Computed values

With RPBE on rescaled r2SCAN geometries, we obtain for the bound vacancy–hydrogen pair in V (vanadium) in Im$\bar{3}$m (vacancies in equilibrium, under 1 bar of H2, if no compound forms) (remark: not checked against measurements; run without spin, though r2SCAN would give the crystal moments) a base-10 logarithm of the solid solubility of hydrogen at 100 °C in atoms per matrix atom of -27.2, a base-10 logarithm of the solid solubility of hydrogen at 400 °C in atoms per matrix atom of -16.3 and a base-10 logarithm of the solid solubility of hydrogen at 800 °C in atoms per matrix atom of -11.2.